{"compound": "Fe₃Ni₂", "space_group": "Immm, #71", "method": "DFT (r2SCAN)", "ω_p [eV]": 6.48, "r.m.s. Fermi speed [×10⁵ m/s]": 5.32, "λ × ρ_0 [×10⁻¹⁶ Ω m²]": 9.11, "smallest principal plasma frequency [eV]": 6.32, "Drude plasma energy (maximum over directions) [eV]": 6.74, "ρ_0λ along the best axis [×10⁻¹⁶ Ω m²]": 7.75}
{"compound": "CeNiSb₂", "space_group": "P2₁/m, #11", "method": "DFT (r2SCAN)", "ω_p [eV]": 2.93, "r.m.s. Fermi speed [×10⁵ m/s]": 3.33, "λ × ρ_0 [×10⁻¹⁶ Ω m²]": 21.6, "smallest principal plasma frequency [eV]": 1.62, "Drude plasma energy (maximum over directions) [eV]": 3.59, "ρ_0λ along the best axis [×10⁻¹⁶ Ω m²]": 14.2}
{"compound": "RuTaO₄", "space_group": "I4₁md, #109", "method": "DFT (r2SCAN)", "ω_p [eV]": 0.75, "r.m.s. Fermi speed [×10⁵ m/s]": 1.72, "λ × ρ_0 [×10⁻¹⁶ Ω m²]": 164, "smallest principal plasma frequency [eV]": 0.38, "Drude plasma energy (maximum over directions) [eV]": 0.89, "ρ_0λ along the best axis [×10⁻¹⁶ Ω m²]": 124}
{"compound": "Ti₅Si", "space_group": "R32, #155", "method": "DFT (r2SCAN)", "ω_p [eV]": 2.60, "r.m.s. Fermi speed [×10⁵ m/s]": 2.42, "λ × ρ_0 [×10⁻¹⁶ Ω m²]": 18.6, "smallest principal plasma frequency [eV]": 2.19, "Drude plasma energy (maximum over directions) [eV]": 2.78, "ρ_0λ along the best axis [×10⁻¹⁶ Ω m²]": 16.7}